PBE+D3(BJ) gives a freestanding sheet of indium sulfide InS (space group C2/m, #12) (1 layer) a valence band maximum below the vacuum level of 5.78 eV.